BiMnO(PO$_4$) (P$\bar{1}$), at T = 600 K by r2SCAN+U → median free path (heat carriers) 15 nm, median speed (heat carriers) 2.3 km/s, median lifetime (heat carriers) 5.8 ps
ZnCl$_2$ (Pna2$_1$) by r²SCAN (remark: signs depend on the cell's orientation) → second-harmonic coefficient (d33) 1.53 pm/V, second-harmonic coefficient (d31) -0.86 pm/V, second-harmonic coefficient (d32) -0.73 pm/V
ZnRh$_2$O$_4$ (Fd$\bar{3}$m) by r²SCAN → electron Frohlich coupling 0.562, electron polaron binding 35 meV, electron polaron mass 0.64 m_e, hole Frohlich coupling 1.17, hole polaron binding 74 meV, hole polaron mass 3.1 m_e
Li$_2$FeSiO$_4$ (P2$_1$/c) by r2SCAN+U → highest phonon frequency 999 cm-1, highest longitudinal phonon frequency at gamma 999 cm-1, mean phonon frequency 449 cm-1, Debye temperature of the mean phonon frequency 861 K, widest phonon gap 175 cm-1, zero point energy 83.5 meV/atom
β-K$_2$CO$_3$ by r²SCAN → electron Frohlich coupling 4.50, electron polaron binding 180 meV, electron polaron mass 1.9 m_e, hole Frohlich coupling 16.3, mean longitudinal polar phonon 37 meV
Li$_2$SrSnS$_4$ (I$\bar{4}$2m) by r²SCAN → strongest Raman line 343 cm-1, strongest Raman line percent of area 61, strongest Raman line efficiency 1400 ×10⁻⁹ per cm per sr, total Raman efficiency 2300 ×10⁻⁹ per cm per sr, mean electronic permittivity 4.65
Mg$_3$ZnTe$_4$ (P$\bar{4}$3m), hole carriers by HSE06 + spin-orbit coupling → Seebeck coefficient at 600 K (doping 1e+18 per cm³) 617 μV/K, Seebeck coefficient at 600 K (doping 1e+19 per cm³) 420 μV/K, Seebeck coefficient at 600 K (doping 1e+20 per cm³) 229 μV/K, Seebeck coefficient at 600 K (doping 1e+21 per cm³) 85 μV/K
La$_2$BiInO$_7$ (Imma), at T = 600 K by r²SCAN → median free path (heat carriers) 26 nm, median speed (heat carriers) 2.8 km/s, median lifetime (heat carriers) 9.3 ps
cubic BaSnO$_3$ by r2SCAN + spin-orbit coupling → undoped Seebeck coefficient (900 K) -685 μV/K
Zn$_2$SiS$_4$ (I$\bar{4}$2m) by r²SCAN → largest longitudinal e 0.15 C/m², largest longitudinal d 2.0 pC/N, largest shear d 5.3 pC/N, size of hydrostatic d 0.0 pC/N, largest longitudinal g 27.7 mV m/N, largest thickness coupling k2 0.3 %
GaGeMoO$_6$ (P4$_2$nm) by r2SCAN+U and HSE06 → elastic constant (C11) 331 GPa, elastic constant (C12) 198 GPa, elastic constant (C13) 176 GPa, elastic constant (C33) 485 GPa, elastic constant (C44) 138 GPa, elastic constant (C66) 229 GPa
β-SnSe (Cmcm) by HSE06 + spin-orbit coupling → undoped Seebeck coefficient (300 K) 169 μV/K, undoped Seebeck coefficient (600 K) 79 μV/K, undoped Seebeck coefficient (900 K) 36 μV/K
GdOBr (P4/nmm), at T = 600 K by r2SCAN+rVV10 → lattice thermal conductivity within one 100 nm grain (a) 4.0 W/(m K), lattice thermal conductivity within one 100 nm grain (b) 4.0 W/(m K), lattice thermal conductivity within one 100 nm grain (c) 0.56 W/(m K)
Ba$_2$V$_2$O$_7$ (P$\bar{1}$) by HSE06 → electronic permittivity 3.51, refractive index 1.87, birefringence 0.114, reflectance below the gap 0.092, electronic polarisability 19.3 Å³ per formula unit
Ba1 Ca1 Ge1 S4 (P2₁/m), p-type transport by r2SCAN + spin-orbit coupling → Seebeck coefficient at 900 K (doping 1e+18 per cm³) 703 μV/K, Seebeck coefficient at 900 K (doping 1e+19 per cm³) 504 μV/K, Seebeck coefficient at 900 K (doping 1e+20 per cm³) 307 μV/K, Seebeck coefficient at 900 K (doping 1e+21 per cm³) 121 μV/K
CsSbClF$_3$ (I$\bar{4}$2m), hole carriers by r2SCAN + spin-orbit coupling → Seebeck coefficient at 600 K (doping 1e+18 per cm³) 679 μV/K, Seebeck coefficient at 600 K (doping 1e+19 per cm³) 481 μV/K, Seebeck coefficient at 600 K (doping 1e+20 per cm³) 281 μV/K, Seebeck coefficient at 600 K (doping 1e+21 per cm³) 73 μV/K
Sr$_3$CoIrO$_6$ (C2/c) by r2SCAN+U → mean phonon frequency (Sr) 147 cm-1, mean phonon frequency (Co) 167 cm-1, mean phonon frequency (Ir) 190 cm-1, mean phonon frequency (O) 391 cm-1
NdCrOS2 (C2/m) by r²SCAN → mean phonon frequency 262 cm-1, Debye temperature of the mean phonon frequency 503 K, widest phonon gap 25 cm-1, zero point energy 48.7 meV/atom, isochoric specific heat at 298 K 0.389 J/(g K)
Ba3ThSe7 (Imm2), electrons by HSE06 + spin-orbit coupling → Seebeck coefficient at 600 K (doping 1e+18 per cm³) -595 μV/K, Seebeck coefficient at 600 K (doping 1e+19 per cm³) -397 μV/K, Seebeck coefficient at 600 K (doping 1e+20 per cm³) -201 μV/K, Seebeck coefficient at 600 K (doping 1e+21 per cm³) -32 μV/K
B2 CsCl, at T = 300 K by r2SCAN+rVV10 → frequency below which heat is carried (50%) 35 cm-1, frequency below which heat is carried (90%) 72 cm-1
LuHCl (R$\bar{3}$m) by r²SCAN → resistivity at 300 K (a) 63 μΩ cm, resistivity at 300 K (c) 3700 μΩ cm
Ti5Ge3C (P63/mcm) by r²SCAN → resistivity rise at 300 K 0.39 % per K, resistivity at 77 K 9.5 μΩ cm, resistivity of 8nm wire along best of three axes at 300 K 63 μΩ cm, current weighted mean free path at 300 K 2.8 nm, Drude lifetime at 300 K 9.3 fs, electronic thermal conductivity by Wiedemann Franz at 300 K 9.8 W/(m K)
ZnGeO$_3$ (Amm2) by r²SCAN (remark: signs depend on the cell's orientation) → Pockels coefficient (r33) -1.11 pm/V, Pockels coefficient (r42) -1.08 pm/V, Pockels coefficient (r23) -0.63 pm/V, Pockels coefficient (r51) -0.06 pm/V, Pockels coefficient (r13) 0.04 pm/V
ZnBeTe2 (Pmc21) by r2SCAN and r2SCAN+rVV10 (remark: signs depend on the cell's orientation) → Pockels coefficient (r33) -2.22 pm/V, Pockels coefficient (r23) 1.03 pm/V, Pockels coefficient (r51) 0.83 pm/V, Pockels coefficient (r42) 0.82 pm/V, Pockels coefficient (r13) 0.74 pm/V